Computed values

We ran ωB97M(2)//PBE0-D3(BJ) on the gas-phase reaction In(OtBu)3 + HF → InF(OtBu)2 + tBuOH (remark: not checked against measurements) and found that its reaction enthalpy at 298 K is -18.6 kJ/mol.